Computed values

Compound; Symmetry; Method; Remark; Mixing energy relative to SiSe and SiS in the Cmc21 structure [meV/atom]
S1 Se3 Si4; P1; HSE06; doubtful: it includes the strain energy of another functional's geometry; 2.729